With LAK on r2SCAN geometries, we obtain for an O atom (bonded to 2 In, 1 Ga and 1 Zn at 1.85 to 2.47 Å) in low-density amorphous structure of InGaZnO4 at 5.53 grams per cubic centimetre (defect-free, quenched sample 3) (remark: such values missed their lab check; a learned potential made the glass) a ¹⁷O QCC (C_Q) of 4.82 MHz.